Calculated properties

Compound & Space group & Case & Functional & Remark & E$_{surf}$ [J m-2] \\
\hline
(10-10) RuAl$_{6}$Si$_{2}$ surface & P-62m, No. 189 & 5.8 Å film & r2SCAN+SOC & - & 0.91 \\
BaPdInGa & R3m & (11-20) surface, 8.9 Å film & rMS-RPBEl & doubtful: it includes the strain energy of another functional's geometry & 0.58 \\